First-principles data

When cleavage through a sheet of Ta on Ru sites in the (0001) plane of Ru (space group P63/mmc) (3.95 Ta per nm² or 1 per 4 primitive cells of the plane, neutral cell, cut between atomic planes 2.13 Å apart, with Ta in the crystal before cleaving) is calculated with DFT-r2SCAN, the QTAIM atomic charge q(Ta) is 1.40 e, the shortest tantalum-ruthenium distance is 2.704 Å and the elongation along the sheet normal is 0.05 Å.
We ran DFT-r2SCAN on Ta diffusion by exchange with a vacancy in AlRh (space group Pm-3m, No. 221) (substitutional on the Al site, paired with V_Al) and found that its q_Bader(Ta) at the transition state is 1.52 e, its magnetic moment of Ta at the transition state is 0 μB, its saddle-point relaxation volume is 6.4 Å3 and its shortest Ta-Rh interatomic distance at the saddle point is 2.34 Å.
We ran r²SCAN on r²SCAN+rVV10 geometries on a surface Ta atom (bonded to H and 10 Ta; 0.1 Å below the adsorbate-free surface's top heavy atom) beside reacted AlMe3 (split into C2H5Al (on Ta), H (on Ta) and CH3 (on Ta)) on adsorbate-free Ta(110) (surface concentration Γ = 0.81 nm⁻²) (remark: other products may be lower) and found that its net Bader charge of the tantalum atom in the ground state is 0.15 e and its Ta Bader charge (core-hole state, incl. hole charge) is -0.57 e.
When a Ta atom (in C12H29N3Ta; bonded to 3 N, and to Si of the surface) of reacted Ta(NtBu)(NEt2)3 (split into C12H29N3Ta (on Si) and C4H10N (on Si)) on bare Si(100) p(2×2) surface with tilted dimers (surface concentration Γ = 0.42 nm⁻²) is calculated with r²SCAN on r²SCAN+rVV10 geometries (remark: other products may be lower), the net Bader charge of the tantalum atom in the ground state is 2.04 e.